DFT results

compound  symmetry  case  method  remark  result
Sn-substituted GaAs (F-43m, 3.12% Sn occupancy on the Ga site, 6.9×10²⁰ cm⁻³)  -  neutral dopants in a periodic supercell, undoped r2SCAN lattice parameters, without SOC  LAK on r2SCAN geometries  not checked against measurements  rms electron–defect scattering matrix element of the dopant multiplied by supercell volume Ω, for q = 0.96 Å⁻¹ at 0.42 eV from the conduction band edge 49 eV Å³
the reaction CF3* → CF2* + F* on Ru(0001)  -  -  rev-vdW-DF2  not checked against measurements  surface reaction energy ΔE, each adsorbate in its own cell -0.55 eV
a-SiO2 surface, OH coverage 4.1 nm⁻²  -  etch step (*O)2SiF2 + HF(g) + NH3(g) → (*O)SiF3 + *OH + NH3(g) (HF breaking the Si-O back bond, with NH3 as the proton's relay; once the site has reacted with 1 HF), 1.45 nm² cell, Si site starting with 1.57 and 1.58 Å bonds to F and 1.59 and 1.61 Å bonds to O  r2SCAN+rVV10  one patch of a glass that a learned potential made; one site of one small amorphous model; the surface is metastable, as it has a lower form  length of the newly formed Si-F bond in the product 1.57 Å; length of the newly formed O-H bond in the product 0.97 Å
zincite (zinc oxide)  -  Sc(Zn), charge state +1, free-carrier scattering neglected, defect concentration 1 × 10²⁰ cm⁻³, directionally averaged  HSE06 (partly with r2SCAN force constants) + T-matrix and Boltzmann transport  the same calculation in r2SCAN missed its lab check on dopants that give free carriers; the defect's scattering is probably a little low  phonon thermal conductivity kph at 300 K for a Casimir length of 20 nm 10.2 W/m-K; phonon thermal conductivity kph at 300 K for a Casimir length of 100 nm 20.2 W/m-K; phonon thermal conductivity kph at 300 K for a Casimir length of 1000 nm 34.2 W/m-K
InGaZnO4 (amorphous, quench rate = 270 K/ps)  -  Zn atom (bonded to 4 O; 3.94 Å from the defect) at interstitial H (charge -1; as H on metal; nearest metals Zn at 1.6 Å, In at 1.8 Å, Ga at 2.5 Å, Zn at 3.0 Å and In at 3.2 Å)  HSE06 on r2SCAN geometries  such values missed their lab check; a learned potential made the glass; usually not the lowest form at this charge  zinc-67 quadrupolar coupling C_Q 24.1 MHz
amorphous In-Ga-Zn oxide (In:Ga:Zn = 1:1:2)  -  Zn atom (bonded to 4 O at 1.92 to 2.02 Å), defect-free, quenched sample 4  HSE06 on r2SCAN geometries  such values missed their lab check; a learned potential made the glass  zinc-67 quadrupolar coupling C_Q 22.9 MHz
gaseous Ta(NEt)I3  -  name: (ethylimido)triiodotantalum  ωB97M-V without VV10//ωB97X-D3(BJ)  not checked against measurements  mean static electronic polarizability ⟨α⟩ 27.1 Å3
the gas-phase reaction Zn(mmp)2 → Zn(mmp) + mmp  -  mmp: 1-methoxy-2-methyl-2-propoxo  a collision-limit estimate on ωB97M(2)//PBE0-D3(BJ)  not checked against measurements  log10 of the upper-bound first-order rate constant (s⁻¹) in the high-pressure limit at 200 °C -23.7; log10 of the upper-bound first-order rate constant (s⁻¹) in the high-pressure limit at 300 °C -15.8; log10 of the upper-bound first-order rate constant (s⁻¹) in the high-pressure limit at 400 °C -10.3
o-hafnium oxide  Pca2_1  Si(Hf)  r²SCAN  -  unpaired electron number in the q = 0 state 0.0; unpaired electron number in the q = -1 state 1; unpaired electron number in the q = -2 state 0.0; on-site magnetic moment of Si in the -1 charge state, integrated over the PAW sphere 0.35 μ_B
amorphous ternary oxide containing indium and zinc in a mole ratio of 1 to 3  -  O atom (bonded to 2 In and 2 Zn; 2.75 Å from the defect) at an O vacancy (charge +2; the missing O was bonded to 2 In and 1 Zn; nearest metals In at 2.3 Å, Zn at 2.3 Å, In at 2.7 Å, Zn at 2.8 Å and Zn at 2.9 Å)  LAK on r2SCAN geometries  such values missed their lab check; a learned potential made the glass  electric quadrupole coupling constant C_Q of the O-17 nucleus -1.72 MHz
wurtzite GaN doped with 25% Gd on the cation sites  -  fully relaxed, single Ga36Gd12N48 SQS  LDA  not checked against measurements  ε⊥^S (static, E ⊥ c) 11.68; c-axis static dielectric constant, strain-clamped 14.09
Mo(NH2)Cl4* → Mo(NH)Cl4* + H* on the Mo/N-terminated β-Mo2N(001) surface  -  -  r2SCAN+rVV10//rev-vdW-DF2  this method puts whole depositions too far uphill; may include the slab's own magnetism  surface reaction energy ΔE, each adsorbate in its own cell 0.33 eV
Co substituting for Al at the Σ3 (111)[1-10] symmetric tilt grain boundary in CsCl-type RuAl  -  1.62 solute atoms per nm²  r²SCAN  -  shortest Co-Ru contact 2.51 Å; shortest Co-Al contact 3.05 Å; Bader-analysis charge state of the cobalt solute (negative = electrons gained) 0.31 e; additional expansion perpendicular to the boundary plane vs. the clean boundary -0.01 Å; m_Co, magnetic moment of the Co solute 2.06 μ_B
cubic copper  Fm-3m  substrate-free layer, 1.24 nm thick, parallel to the (111) plane, 6-atomic-layer slab, ordered F adsorption on the top side at a coverage of 9 × 10¹⁴ atoms/cm²  RPBE on rescaled r2SCAN geometries  this method missed its lab check on elements' work functions  electron work function W, mean of the top and bottom sides 5.52 eV
HfZrO4  Pc  C on O's site, polar orthorhombic phase, Hf and Zr in alternate (001) planes, charge +2, on the O site with 2 Hf at 2.12 to 2.24 Å and 2 Zr at 2.15 to 2.26 Å  r²SCAN  such values missed their lab check  initial-state ΔEB(O 1s), defective minus perfect crystal, for a single atom 2.0 Å from the defect centre (lower signed value of 2 site types there) 1.86 eV; initial-state O 1s core-level shift (CLS, binding-energy scale) from pristine bulk for one atom in the shell 2.0 Å from the defect center, higher in value of the shell's 2 site classes 1.95 eV; initial-state ΔEB(O 1s), defective minus perfect crystal, for a single atom 2.6 Å from the defect centre (lower signed value of 2 site types there) 0.17 eV; initial-state O 1s core-level shift (CLS, binding-energy scale) from pristine bulk for one atom in the shell 2.6 Å from the defect center, higher in value of the shell's 2 site classes 0.36 eV; O 1s XPS binding energy shift from the pristine host (initial-state approximation, one atom 2.7 Å away from the defect center) 0.49 eV; O 1s XPS binding energy shift from the pristine host (initial-state approximation, one atom 2.8 Å away from the defect center) 0.19 eV
gaseous GeH2(iPr)  -  name: dihydrido(isopropyl)germanium  ωB97M-V//ωB97X-D3(BJ)  not checked against measurements  first vertical ionization energy 7.86 eV; adiabatic ionisation energy 7.02 eV; E(neutral) − E(anion) with both at the neutral equilibrium geometry 0.88 eV; adiabatic electron affinity (EA_a) 1.53 eV; E(neutral) − E(anion) at the anion's equilibrium geometry 2.00 eV
Ge-Ge bond oxidation by aqueous peracetic acid (Ge cluster model GeF3-GeH3)  -  3 extra explicit H2O, [etchant] = 1 M, multistep oxidation pathway  r2SCAN-D4/SMD//B3LYP-D4  this method missed its lab check  Gibbs free energy of the product complex relative to the separated reactants at 25 °C -377.4 kJ mol⁻¹
Cl loss from SiHCl2* to give SiHCl* and Cl* on the Si-terminated (210) facet of HfSi (axis convention b < c < a)  -  -  rev-vdW-DF2  this method missed its lab check  Ea from the adsorbed reactant 0.11 eV
wurtzite gallium nitride  -  Mn(Ga), charge -1, spin 5/2, about C3v symmetry, nucleus: Ga with 4 N at 1.95 Å, 5.18 Å from the atom with the most spin  HSE  -  ⁶⁹Ga nuclear quadrupole coupling eQV_zz/h -1.44 MHz; electric field gradient asymmetry parameter 0.00; local spin population from Voronoi analysis 0.001 electrons; l = 0 projected spin population in the atom's PAW sphere 0.001 electrons; l = 1 component of the spin population in the atom's PAW sphere 0.001 electrons
gaseous FeI(CO)2  -  name: dicarbonyliodoiron  r2SCAN-D4//ωB97X-D3(BJ)  not checked against measurements; probably a little low, as the bonds to iodine come out too short  E(neutral) − E(anion) with both at the neutral equilibrium geometry 2.02 eV; E(neutral) − E(anion) at the anion's equilibrium geometry 2.92 eV
amorphous Al2O3 with 7.2 OH per nm²  -  trimethylamine adsorbed, 1.11 nm² cell  HSE06-D3(BJ)//r2SCAN+rVV10  not checked against measurements; one patch of a glass that a learned potential made; the slab has a lower form  adsorption energy of the intact molecule, negative when bound -1.35 eV
tetragonal titanium aluminide  P4/mmm  migration of the C interstitial, (001) in-plane diffusion, highest-lying saddle configuration, carbon neighboured by 2 Al and 2 Ti  r²SCAN  run without spin, though r2SCAN would give the crystal moments  ħω of C (softer of two modes perpendicular to the path, fixed host) 56 meV; energy ħω of the higher of the two C modes transverse to the diffusion path (frozen lattice) 96 meV
unimolecular decomposition of the free MoF3Cl cation to F + MoF2Cl⁺  -  -  ωB97M-V//ωB97X-D3(BJ)  not checked against measurements  dissociation energy (T = 0 K) 4.41 eV
otherwise H-covered Si(110)  -  band of the symmetric Si-H stretch of SiH3 bonded to Ge (one mode per cell) at the reacting site before the step SiH3* → SiH* + H2(g) (at two bonded surface atoms (Ge-SiH3 and Ge-H)), 1.3 nm² cell  r2SCAN+rVV10  -  average bond length for the stretching mode 1.486 Å; Cartesian spring constant between the bonded atoms along the internuclear axis 16.6 eV/Å²